## RuZnCd5 (Immm)
r²SCAN results
remark: doubtful: the cell and its end members may not have kept one structure
energy of mixing from RuZn6 and RuCd6 in the Fm-3m structure: 39.41 meV/atom

## Cd3RuZn3 (#12)
r2SCAN+SOC results
remark: doubtful: it includes the strain energy of another functional's geometry
energy of mixing from RuZn6 and RuCd6 in the Fm-3m structure: 74.97 meV/atom